First-principles data

compound	system	method	remark	In 3d BE shift vs. mean In BE of the defect-free film [eV]
a-In–Ga–Zn–O with cation ratio In:Ga:Zn = 3:2:1	In atom (with a share of the trapped electrons; neighbours O at 2.17, 2.18, 2.23, 2.25 and 2.27 Å; nearest metal Ga at 2.70 Å; 4.92 Å from the defect) at an O vacancy holding one H (charge -1; as H on metal; the missing O was bonded to 1 In and 2 Ga; nearest metals Ga at 1.8 Å, In at 2.4 Å, Ga at 2.8 Å, In at 3.4 Å and Ga at 3.5 Å)	r2SCAN ΔSCF	not checked against measurements; a learned potential made the glass; it may ionize in a larger cell; metals trap two of the electrons, and in HSE06 such forms are almost never as stable as charge +1; without the cell's charged background, about 0.2 eV higher per unit of positive charge	-0.93
amorphous In-Ga oxide (In:Ga = 3:1)	In atom (with a share of the trapped electrons; neighbours O at 2.08, 2.08 and 2.31 Å; nearest metal In at 2.66 Å; 3.72 Å from the defect) at interstitial H (charge -1; as a hydroxyl; nearest metals In at 2.5 Å, In at 2.5 Å, In at 2.8 Å, In at 3.0 Å and In at 3.3 Å)	LAK ΔSCF on r2SCAN geometries	not checked against measurements; a learned potential made the glass; it may ionize in a larger cell; metals trap two of the electrons, and in HSE06 such forms are almost never as stable as charge +1; includes a lasting rearrangement of the glass; without the cell's charged background, about 0.2 eV higher per unit of positive charge	-0.35
amorphous In2O3	In atom (with a share of the trapped electrons; neighbours O at 2.07, 2.15 and 2.27 Å; nearest metal In at 2.75 Å; 3.99 Å from the defect) at interstitial H (charge -1; as a hydroxyl; nearest metals In at 2.6 Å, In at 2.7 Å, In at 2.7 Å, In at 2.9 Å and In at 2.9 Å)	LAK ΔSCF on r2SCAN geometries	not checked against measurements; a learned potential made the glass; metals trap two of the electrons, and in HSE06 such forms are almost never as stable as charge +1; includes a lasting rearrangement of the glass; without the cell's charged background, about 0.2 eV higher per unit of positive charge	-0.13
amorphous In-Zn oxide (In:Zn = 2:1)	In atom (neighbours O at 2.06, 2.17, 2.17, 2.22 and 2.23 Å; H at 1.92 Å; nearest metal In at 2.97 Å; 1.92 Å from the defect) at interstitial H (charge -1; as H on metal; nearest metals In at 1.9 Å, In at 2.0 Å, In at 2.2 Å, In at 3.0 Å and Zn at 3.3 Å)	r2SCAN ΔSCF	not checked against measurements; a learned potential made the glass; usually not the lowest form at this charge; includes a lasting rearrangement of the glass; without the cell's charged background, about 0.2 eV higher per unit of positive charge	-0.04
amorphous In-Ga oxide (In:Ga = 2:1)	In atom (with a share of the trapped electrons; neighbours O at 2.19, 2.22, 2.26, 2.29 and 2.64 Å; nearest metal Ga at 2.66 Å; 1.75 Å from the defect) at an O vacancy (charge 0; the missing O was bonded to 1 In and 2 Ga; nearest metals In at 1.8 Å, Ga at 1.8 Å, Ga at 2.7 Å, Ga at 3.0 Å and In at 3.6 Å)	r2SCAN ΔSCF	not checked against measurements; a learned potential made the glass; the structure isn't a minimum in HSE06; it may ionize in a larger cell	-0.51
amorphous InZnO_x (In/Zn = 5/1)	In atom (neighbours O at 2.08, 2.23, 2.24, 2.28 and 2.38 Å; H at 1.76 Å; nearest metal In at 3.06 Å; 1.76 Å from the defect) at interstitial H (charge -1; as H on metal; nearest metals In at 1.8 Å, In at 1.9 Å, In at 2.1 Å, Zn at 3.1 Å and In at 3.4 Å)	HSE06 ΔSCF on r2SCAN geometries	not checked against measurements; a learned potential made the glass; the structure isn't a minimum in HSE06; usually not the lowest form at this charge; without the cell's charged background, about 0.2 eV higher per unit of positive charge	0.21